LDA predicts that indium at the nickel position in CrB-type nickel monoboride (substitution level 1/12) has a N(E) within ~0.4 eV of EF of 0.414 states/eV per atom.

PBEsol gives a neutral Se vacancy in a sheet of PdSeO3 (40-atom cell, from the pure elements) a defect formation energy of 2.99 eV.

BEEF-vdW gives neutral carbon in an interstitial position in Mg3Y3IrCuZn in P3, trigonal (27 atoms per supercell, pure elements as reference) (remark: doubtful: it includes the strain energy of another functional's geometry) a defect formation energy of 0.80 eV.

r²SCAN gives a (100)-oriented surface of intermetallic ZrNbSn in I4/mmm, tetragonal (8.0 Å thick) a calculated band gap of 0.00 eV.

PBEsol predicts that a neutral silver vacancy in intermetallic ZrNi4Ag in F-43m, cubic (24 atoms per supercell, pure elements as reference) has a defect formation energy of 1.92 eV.

PBEsol predicts that a (100)-oriented surface of beryllium zinc oxide (Be3ZnO4) in I-42m, tetragonal (6.0 Å thick) has a calculated smallest direct gap of 0.344 eV.

EV93 predicts that a (010)-oriented surface of barium arsenide (BaAs3) in P21/c, monoclinic (7.8 Å thick) (remark: doubtful: the gap is so narrow that the bands may be crossed or inverted) has a calculated band gap of 0.03 eV.

r²SCAN gives a (100)-oriented surface of GeSiC2 in Ama2, orthorhombic (10.6 Å thick) (remark: doubtful: the cells may differ in a second way, such as a distortion that only some of them made, so their differences needn't come from the stated change) a surface energy of -0.20 J m⁻².

LDA gives potassium silver vanadium sulfide (K2AgVS4) in Fddd, orthorhombic (remark: doubtful: it includes the strain energy of another functional's geometry) an E_f of -1.08 eV per atom.

TASK gives the (11-20) surface of BeZn2Te3 in P3m1 (4.2 Å film) an EA of 2.22 eV.

r²SCAN predicts that a neutral tellurium-on-lead antisite (next to 2 S and 4 Te) in Pb2STe in P-1, triclinic (cell size N_atoms = 32) has a mean outward displacement of first-shell atoms from the defect site of 0.041 Å and a largest displacement of a host atom of 0.576 Å.

MS1 gives WP2 in C2/m a N(E) within ~0.4 eV of EF of 0.303 states/eV per atom.

PBEsol gives Co4Ni6CuRu in I4/mmm a mixing energy relative to Co2Ni3Cu and Co2Ni3Ru in the P4/mmm structure of 39.09 meV per atom.

PBEsol+DMFT gives the (100) surface of Co3Ni in Pmmn (11.9 Å film) a maximum long-time d-shell magnetic moment in the paramagnetic phase of 1.171 Bohr magnetons, a largest instantaneous d-shell magnetic moment of 1.738 Bohr magnetons and a quasiparticle mass enhancement factor m*/mb of 2.674.

MACE-MPA-0 (machine-learned potential) gives a neutral barium vacancy (site 2 of 2) in Ba2Se3S in P1, triclinic (36 atoms per supercell, pure elements as reference) a defect formation energy of 5.38 eV.

r²SCAN predicts that Al substituting for Co (site 3 of 4) in Fe6Co4PtNi in P4mm (25% Al) has a lattice parameter along the a axis of 2.752 Å, a cell parameter along the c axis of 19.11 Å, an avg. dopant–NN distance (8 neighbors) of 2.592 Å and a lattice volume change on a per-atom basis of 1.481 %.

optB88-vdW gives a (11-20)-oriented surface of RbBrF2 in R-3m, rhombohedral (4.6 Å thick) an ionisation energy of 6.62 eV.

PBEsol predicts that Cs4Ca4AsPSb2 in I4mm, tetragonal has an E_f of -0.83 eV per atom.

r²SCAN gives intermetallic Ta4TiNb4 in Fmmm, orthorhombic a N(E) within ~0.4 eV of EF of 1.388 states/eV per atom and a mixing energy relative to Ta5Nb4 and Ti5Nb4 in the Fmmm structure of 10.51 meV per atom.

EAM (force field) gives intermetallic TiPtAu7 in Imm2, orthorhombic a polycrystalline shear wave velocity of 1.221 km s⁻¹ and an elastic Debye temperature θD of 160.6 K.

mBEEF gives HfSi2 in C2/c a N(E) within ~0.4 eV of EF of 0.231 states/eV per atom.

PBEsol predicts that a neutral Sr vacancy (4-fold site) in Sr5Ag2In in Fmmm (32-atom cell) has a N(E) within ~0.4 eV of EF of 0.758 states/eV per atom.

PBEsol predicts that a (010)-oriented surface of intermetallic MnFe2Ni3 in Amm2, orthorhombic (6.9 Å thick) has a ⟨dNN⟩ of 2.409 Å, a vertical distance between the film's topmost and bottommost nuclei of 5.488 Å and a shortest interatomic distance d_min of 2.367 Å.

PBEsol+D3 predicts that gold at the magnesium position in Mg6SiO8 in Fm-3m, cubic (substitution level 1/12) (remark: doubtful) has a total magnetization of the cell of 0.500 Bohr magnetons and a largest atomic spin magnetic moment of 0.244 Bohr magnetons.

r2SCAN+SOC predicts that Zr substituting for Y in Y2Pt9Sb in P4/mmm (1 in 4) has a N(E) within ~0.4 eV of EF of 0.420 states/eV per atom.

DD-RSH-CAM predicts that scandium indium aluminum nitride (Sc3InAl2N6) in Pm, monoclinic has a calculated width of the largest electronic gap close to EF of 2.722 eV and a calculated energy separation between the highest filled and lowest empty states of 2.722 eV.

PBEsol predicts that lead at the gallium position (5-fold site) in intermetallic PuGa6 in P4/nbm, tetragonal (substitution level 1/24) (remark: not the ground state) has a N(E) within ~0.4 eV of EF of 1.190 states/eV per atom, a DOS spin polarization near EF of 76.11 %, a total magnetization of the cell of 21.97 Bohr magnetons and a largest atomic spin magnetic moment of 5.034 Bohr magnetons.

vdW-DF2 predicts that a (001)-oriented surface of intermetallic Ni2Cu in I41/amd, tetragonal (10.5 Å thick) (remark: doubtful) has a DOS spin polarization near EF of -69.76 %.

HSE06 predicts that a (010)-oriented surface of rhenium iron phosphide (ReFeP) in Pnma, orthorhombic (3.7 Å thick) (remark: doubtful: it includes the strain energy of another functional's geometry) has a surface energy of 1.33 J m⁻².

PBEsol gives antimony at the tellurium position (site 1 of 2) in CdZn3S2Te2 in P3m1, trigonal (substitution level 1/8) (remark: doubtful: the moment doesn't fit the electron count, so bands are partly filled on this k-mesh) a total magnetization of the cell of 0.556 Bohr magnetons and a largest atomic spin magnetic moment of 0.106 Bohr magnetons.

HSE06 gives a (010)-oriented surface of intermetallic Ba3Ag2Sn2 in C2/m, monoclinic (4.9 Å thick) a N(E) within ~0.2 eV of EF of 0.561 states/eV per atom.

PBEsol predicts that Ti5NbRu6 in Immm has a N(E) within ~0.4 eV of EF of 0.474 states/eV per atom, a Voigt–Reuss–Hill shear modulus of 113.2 GPa, a Young's modulus (Voigt–Reuss–Hill average) of 293.4 GPa, a Voigt-Reuss-Hill Poisson ratio ν_VRH of 0.295, a polycrystalline longitudinal elastic wave velocity vl of 6.565 km s⁻¹ and a polycrystalline shear wave velocity of 3.538 km s⁻¹.